PBEsol run on Ca2HfS4 (I4/mmm) (remark: without LO-TO splitting) finished: highest phonon wavenumber at q = 0 (without LO–TO splitting) = 418 cm^-1
PBEsol run on AgNiZr2 (Fm-3m) (remark: without LO-TO splitting) finished: highest phonon wavenumber at q = 0 (without LO–TO splitting) = 183 cm^-1
PET-OMat-S (machine-learned potential) run on As4Ga2In3P (Imm2) (remark: without LO-TO splitting) finished: highest phonon wavenumber at q = 0 (without LO–TO splitting) = 308 cm^-1
LDA run on AlBr2 (C2/m) (remark: doubtful: it relaxed to a cell whose proportions differ from the given one's by over 8%; without LO-TO splitting) finished: highest phonon wavenumber at q = 0 (without LO–TO splitting) = 465 cm^-1
PBEsol run on Co3RuZr2 (R-3m) (remark: without LO-TO splitting) finished: highest phonon wavenumber at q = 0 (without LO–TO splitting) = 308 cm^-1
HSE06 run on FeCoNi2 (P4/mmm) (remark: without LO-TO splitting) finished: highest phonon wavenumber at q = 0 (without LO–TO splitting) = 298 cm^-1
PBEsol run on Ir2MgTa (P4/mmm) (remark: without LO-TO splitting) finished: highest phonon wavenumber at q = 0 (without LO–TO splitting) = 309 cm^-1
PBEsol run on BaCuRh2 (R-3m) (remark: without LO-TO splitting) finished: highest phonon wavenumber at q = 0 (without LO–TO splitting) = 239 cm^-1
rVV10 run on BiHBr2 (P63/mmc) (remark: without LO-TO splitting) finished: highest phonon wavenumber at q = 0 (without LO–TO splitting) = 729 cm^-1
EAM (force field) run on PtCu3 (R-3m) (remark: without LO-TO splitting) finished: highest phonon wavenumber at q = 0 (without LO–TO splitting) = 266 cm^-1
r2SCAN run on MoNi5 (Cmmm) (remark: without LO-TO splitting) finished: highest phonon wavenumber at q = 0 (without LO–TO splitting) = 271 cm^-1
r2SCAN run on As4In5Sb (I-4), +3.6% shear deformation between [001] and [110] (remark: without LO-TO splitting) finished: highest phonon wavenumber at q = 0 (without LO–TO splitting) = 220 cm^-1
r²SCAN+D3(BJ) run on YBiO2I2 (P4mm), +3% biaxial strain in the (001) plane (remark: without LO-TO splitting) finished: highest phonon wavenumber at q = 0 (without LO–TO splitting) = 451 cm^-1
HSE06+D3 run on Al2Cd2Se5 (P-3m1), cell parameters taken from Mg2Al2Se5 (remark: without LO-TO splitting) finished: highest phonon wavenumber at q = 0 (without LO–TO splitting) = 489 cm^-1
PBEsol run on GaHf4In (C2/m) (remark: without LO-TO splitting) finished: highest phonon wavenumber at q = 0 (without LO–TO splitting) = 192 cm^-1
PBEsol run on Mg3HgO4 (C2/m) (remark: without LO-TO splitting) finished: highest phonon wavenumber at q = 0 (without LO–TO splitting) = 538 cm^-1
optPBE-vdW run on AgCsMgTe2 (Cmme) (remark: without LO-TO splitting) finished: highest phonon wavenumber at q = 0 (without LO–TO splitting) = 277 cm^-1
HISS run on Ag2K (Imma) (remark: without LO-TO splitting) finished: highest phonon wavenumber at q = 0 (without LO–TO splitting) = 131 cm^-1
PBEsol run on AgAl4CuIr2 (C222) (remark: without LO-TO splitting) finished: highest phonon wavenumber at q = 0 (without LO–TO splitting) = 478 cm^-1
PBEsol run on Mo2W (Fmmm), cell parameters taken from NbMo2 (remark: without LO-TO splitting) finished: highest phonon wavenumber at q = 0 (without LO–TO splitting) = 227 cm^-1
r2SCAN run on wurtzite-derived MoN4Zn3, (001)-plane biaxial strain: -2% (remark: without LO-TO splitting) finished: highest phonon wavenumber at q = 0 (without LO–TO splitting) = 862 cm^-1
MACE-MPA-0 (machine-learned potential) run on SiPtO4 (P2/m) (remark: doubtful; without LO-TO splitting) finished: highest phonon wavenumber at q = 0 (without LO–TO splitting) = 799 cm^-1
PET-OMat-S (machine-learned potential) run on Al2LaPt5 (I4/mmm) (remark: without LO-TO splitting) finished: highest phonon wavenumber at q = 0 (without LO–TO splitting) = 331 cm^-1
SOGGA run on InN4Sc2Y (P4/mmm), (001)-plane biaxial strain: -1% (remark: without LO-TO splitting) finished: highest phonon wavenumber at q = 0 (without LO–TO splitting) = 542 cm^-1